Crystal	Space group	System	Method	r²SCAN adsorption energy of F [eV]
ZrTi2Ge	P42/n	(110) surface	r2SCAN	-2.948
orthorhombic TiMoN$_{2}$	Pmmn, orthorhombic	(001) facet	r2SCAN	-1.631